formula  space group  system  theory  shortest H-Si interatomic distance [Å]  shortest H-Mo interatomic distance [Å]  d(H–nearest ideal Si site) [Å]
moly disilicide (MoSi2)  I4/mmm  interstitial H (H(i)), ground-state configuration, H adjacent to 2 Si and 2 Mo  DFT (r2SCAN)  1.80  1.84  1.65